Computed values

We ran r2SCAN on tetragonal ZnNaAs (P4/nmm) and found that its crystal density is 4.48 g/cc, its formation energy with respect to competing phases is -94 meV per atom and its energy of cohesion is 2.35 eV/atom.

We ran r2SCAN+rVV10 on orthorhombic Ni₄Ti₂P₃ (Pnma) and found that its crystal density is 6.64 g/cc, its formation energy with respect to competing phases is 15 meV per atom, its energy of cohesion is 5.39 eV/atom and its density of states at the Fermi level is 0.64 per eV per atom.

We ran r2SCAN on Zn4CO (P1) and found that its average volume per atom is 13.8 Å³ per atom.

When Sc2MoO5 (P63/mmc) is calculated with r2SCAN, the average volume per atom is 11.6 Å³ per atom.

We ran DD-RSH-CAM on o-P₂O₅ and found that its calculated Eg^dir − Eg (DD-RSH-CAM) is 0.00 eV.

We ran r2SCAN on tetragonal ordered Sr₀.₂Ca₀.₈O (I4/m) and found that its shear modulus of elasticity is 75 GPa and its elastic modulus (E) is 184 GPa.

We ran r2SCAN on tetragonal Al₃NiSiN₅ (P4̄2m) and found that its crystal density is 3.94 g/cc, its formation energy with respect to competing phases is 50 meV per atom and its energy of cohesion is 5.63 eV/atom.

We ran r2SCAN on hexagonal AuGeN (P6₃mc) and found that its net magnetization is 0.00 μB per atom.

When orthorhombic Rh₂CuO₆ (Pnnm) is calculated with r2SCAN+U+rVV10, the maximum local moment m_max is 0.88 Bohr magnetons, the magnetization is 0.00 T and the energy advantage of parallel spin alignment over the best alternative arrangement is -17 meV per magnetic atom.

When cubic Nb₃U (Fm3̄m) is calculated with r2SCAN, the calculated band gap is 0.00 eV.

We ran r2SCAN on tetragonal Mo₄Si (I4/mmm) and found that its crystal density is 8.89 g/cc, its formation energy with respect to competing phases is 326 meV per atom, its energy of cohesion is 5.38 eV/atom and its density of states at the Fermi level is 0.76 per eV per atom.

We ran r2SCAN on marcasite FeTe₂ (Pnnm) and found that its net magnetization is 0.00 μB per atom.